Computed values

Calculations on Cu1 In1 Ir1 Ti1 (F4̄3m) (-1.6% biaxial strain parallel to (111)) with PBEsol+DMFT yield a maximum dynamically screened moment of a d shell in the paramagnetic state of 0.190 μ_B, a max. d-shell μ_inst of 1.578 μ_B and a quasiparticle mass renormalization of 1.111.